Simulation summary

| Crystal | Symmetry | Case | Functional | Bader charge of the Ba atom (defect charge +1) [e] | Bader charge of the Ba atom (defect charge -1) [e] | Bader charge of the Ba atom (defect charge -3) [e] |
|---|---|---|---|---|---|---|
| tantalum(V) nitride | Cmcm | Ba-on-Ta substitution, 4c site, 6-fold coordinated by nitrogen, average site–N distance 2.08 Å | DFT-r2SCAN | 1.51 | 1.45 | 1.39 |